Computed values

* the aqueous cleavage of the Ge-Si bond of Ge(SiH3)2(OH)-SiH3 (a cluster model of SiGe) by F⁻, 3 further explicit waters, etchant at 1 mol/L, an alternative to the lowest path found, direct path with no adduct: ωB97M-V/C-PCM//B3LYP-D4 (remark: this method missed its lab check; rough, as a constrained structure stands in for a saddle; ωB97M-V's barriers for Ge and SiGe are far above those from measured etch rates) overall free-energy barrier ΔG‡ (25 °C, largest climb from the reactants or any earlier minimum) 140.6 kJ mol⁻¹
* non-crystalline In-Zn oxide of metal composition In:Zn = 1:1, In atom (bonded to 5 O; 3.86 Å from the defect) at interstitial H (charge -1; as a hydroxyl; nearest metals In at 2.7 Å, In at 2.7 Å, In at 2.9 Å, In at 3.1 Å and Zn at 3.1 Å): r²SCAN (remark: such values missed their lab check, which had only other elements; a learned potential made the glass; it may ionize in a larger cell; metals trap two of the electrons, and in HSE06 such forms are almost never as stable as charge +1; includes a lasting rearrangement of the glass) ¹¹⁵In NQCC (C_Q) 307 MHz, asymmetry parameter of the nuclear quadrupole interaction 0.87
* baddeleyite-type HfO2, Si on the Hf site complexed with S on the O site, C1-symmetric defect at the 4-fold O site, q = 0: r²SCAN mean separation of the defect's silicon atom from 2 neighbouring oxygen atoms 1.681 Å, total spin moment m_spin 0 μB
* low-density a-InGaZnO4 (ρ = 5.24 g/cm³), Zn atom (bonded to 4 O at 1.90 to 2.06 Å), defect-free, melt-quenched sample 5: LAK on r2SCAN geometries (remark: such values missed their lab check; a learned potential made the glass) ⁶⁷Zn quadrupole coupling C_Q (eQV_zz/h) -23.3 MHz
* otherwise H-covered 4H-SiC(000-1), reaction SiCl3CH3(g) → SiCl2CH3* + Cl* (dissociative adsorption) at two neighbouring top atoms (bare C and bare C), 0.98 nm² cell: RPBE//r2SCAN+rVV10 (remark: not checked against measurements) E_ads before reaction (negative = bound) 0.18 eV, energy of the product relative to the separated reactants -1.07 eV
* gas-phase dissociative electron attachment e⁻ + Nb(NtBu)(OH)2 → Nb(OH)2⁻ + NtBu: PBE0-D3(BJ)//ωB97X-D3(BJ) (remark: not checked against measurements) thermodynamic energy threshold E_thr at 0 K 4.73 eV
* aqueous cleavage of the Si-O bond of Si(CH3)2-O in the ring Si(CH3)2O(SiH2O)2 (a cluster model of a low-k organosilicate) by OH⁻, 1 M etchant, 3 more waters treated explicitly, associative channel: PBE0-D3(BJ)/SMD//B3LYP-D4 (remark: this method missed its lab check; the change with temperature is unreliable) lg(k/s⁻¹) per bond from Eyring theory at 80 °C and c(etchant) = 1 mol/L 1.7
* clean monoclinic ZrO2(-111) surface, O atom (in CHO2; bonded to C, and to Zr of the surface; one of 2 alike) of reacted HCOOH (split into CHO2 (on Zr) and H (on O)), surface coverage 0.75 nm⁻²: r2SCAN+rVV10 (remark: other products may be lower) bonded O–C distance 1.26 Å, d(O–Zr_surf) 2.20 Å, height h above the top non-H atom of the adsorbate-free slab 0.8 Å